First-principles data

## TiNb2Pd8 (C2/m, #12)
r²SCAN results
nearest-neighbour Nb–Pd distance: 2.67 angstrom
nearest-neighbour Ti–Pd distance: 2.75 angstrom

## MgCdS2 (C2/m, #12)
HSE results
calculated minimum direct energy gap: 3.06 eV
calculated electronic band gap Eg with SOC included: 3.06 eV